| Formula | System | Method | Remark | O 1s core-level binding energy (CLBE, from the surface's pre-adsorption vacuum level, aligned to one measured peak) [eV] | ΔBE(O 1s) vs. the substrate peak [eV] |
|---|---|---|---|---|---|
| (101) surface of α-cristobalite SiO2 with a single-silanol density of 4.9 nm⁻² | O atom (in ClMoO2; bonded to Mo; accepting an H bond from O; one of 2 alike) of the adsorbed product of the step O-SiMe3* + MoO2Cl2 → O-MoO2Cl* + SiMe3Cl (earlier: SiMe3(NMe2) binds at O-H and loses NMe2 as HNMe2), areal coverage of 0.61 per square nanometer | PBEsol ΔSCF on r2SCAN+rVV10 geometries | its lab check passed, but had no case like this; the product may have lower forms | 537.28 | -0.66 |
| pristine monoclinic HfO2(001) | surface O atom (bonded to H and 2 Hf; donating an H bond to O; level with the adsorbate-free surface's top heavy atom) beside reacted MeOH (split into CH3O (on Hf) and H (on O)), areal coverage of 0.95 per square nanometer | PBEsol ΔSCF on r2SCAN+rVV10 geometries | its lab check passed, but had no case like this; the surface is metastable, as it has a lower form; other products may be lower | 537.45 | 1.27 |